Simulation summary

We ran G0W0 with the Bethe-Salpeter equation (from r2SCAN) on monoclinic Sr6Y2Al4O15 in C2 and found that its energy of the lowest-lying direct excitonic state at the G₀W₀+BSE level is 6.17 eV and its calculated exciton binding energy included in the optical gap is 0.63 eV.